First-principles data

crystal, space group, theory, result, measured
MoSe₂Sn₃Te₆, P3m1, r²SCAN+rVV10, ρ 6.732 g/cm³; ⟨dNN⟩ 2.887 Å; lattice parameter a 3.880 Å; c lattice constant 26.03 Å; ⟨d⟩ from the Sn site to its 6 NNs 2.968 Å, -
Pb5Ge2Sn3, Imm2, r2SCAN, ρ 7.115 g/cm³; ⟨dNN⟩ 2.818 Å; lattice parameter a 4.623 Å; b-axis length 4.650 Å; c lattice constant 33.38 Å; ⟨d⟩ from the Pb site to its 4 NNs 2.907 Å, -
Mg2Zn2S3Se, C2/m, PBEsol, ρ 4.270 g/cm³; ⟨dNN⟩ 2.560 Å; lattice parameter a 6.327 Å; b-axis length 3.656 Å; c lattice constant 12.11 Å; β (conventional cell) 100.1 degrees, -
Bi₂CdRb₂Sr, P4̄m2, HSE06, ρ 5.284 g/cm³; ⟨dNN⟩ 3.455 Å; lattice parameter a 5.275 Å; c lattice constant 8.912 Å; ⟨d⟩ from the Bi site to its 4 NNs 3.237 Å, -
Al₅Co₂IrNi₂, Amm2, PBEsol, ρ 7.801 g/cm³; ⟨dNN⟩ 2.464 Å; lattice parameter a 2.862 Å; b-axis length 4.094 Å; c lattice constant 20.43 Å; ⟨d⟩ from the Ir site to its 14 NNs 2.687 Å, -
Al₄H₄Li₃Rb, Pm, PBEsol, ρ 1.531 g/cm³; ⟨dNN⟩ 1.910 Å; lattice parameter a 7.080 Å; b-axis length 4.520 Å; c lattice constant 7.576 Å; β (conventional cell) 102.4 degrees, -
AsAuC₂Zr₄, P6̄m2, r2SCAN, ρ 8.185 g/cm³; ⟨dNN⟩ 2.471 Å; lattice parameter a 3.428 Å; c lattice constant 13.18 Å; ⟨d⟩ from the Zr site to its 3 NNs 2.353 Å, -
Al₇Bi₃P₂Sb₂, Cm, r2SCAN, ρ 4.831 g/cm³; ⟨dNN⟩ 2.548 Å; lattice parameter a 30.52 Å; b-axis length 4.269 Å; c lattice constant 6.035 Å; β (conventional cell) 101.4 degrees, -
Sc2Pt6B, Fm-3m, r2SCAN, ρ 15.42 g/cm³; ⟨dNN⟩ 2.280 Å; lattice parameter a 8.181 Å; average distance from the Pt site to its first coordination shell 2.104 Å, -
Al3B3N4As2, P3m1, r²SCAN+rVV10, ρ 3.919 g/cm³; ⟨dNN⟩ 1.762 Å; lattice parameter a 2.949 Å; c lattice constant 17.96 Å; average distance from the As site to its first coordination shell 1.963 Å, -
InIrRh₆, P4/mmm, r2SCAN, ρ 13.28 g/cm³; ⟨dNN⟩ 2.682 Å; lattice parameter a 3.850 Å; c lattice constant 7.799 Å; ⟨d⟩ from the In site to its 12 NNs 2.783 Å, -
Ba₄Br₂ClIN₄Si₂, P1, HSE06, ρ 4.128 g/cm³; ⟨dNN⟩ 2.334 Å; lattice parameter a 6.072 Å; b-axis length 8.861 Å; c lattice constant 9.093 Å; ⟨d⟩ from the Si site to its 2 NNs 1.603 Å, -
Cd₆S₅Te, P31m, PBEsol, ρ 5.085 g/cm³; ⟨dNN⟩ 2.546 Å; lattice parameter a 7.278 Å; c lattice constant 6.851 Å; ⟨d⟩ from the Cd site to its 4 NNs 2.576 Å, -
SeZn, P6₃/mmc, PBEsol, ρ 6.489 g/cm³; ⟨dNN⟩ 2.643 Å; lattice parameter a 3.749 Å; c lattice constant 6.068 Å; ⟨d⟩ from the Zn site to its 8 NNs 2.741 Å, "SeZn (zincblende, F-43m): density = 5.27 g/cm³"
Hf₂O₈TaTi, C222, r2SCAN, ρ 7.440 g/cm³; ⟨dNN⟩ 2.005 Å; lattice parameter a 5.594 Å; b-axis length 10.19 Å; c lattice constant 5.589 Å; ⟨d⟩ from the Ta site to its 6 NNs 1.998 Å, -
AlCo₃Nb₂, Cmmm, r2SCAN, ρ 8.223 g/cm³; ⟨dNN⟩ 2.477 Å; lattice parameter a 4.245 Å; b-axis length 13.29 Å; c lattice constant 2.790 Å; ⟨d⟩ from the Nb site to its 8 NNs 2.638 Å, -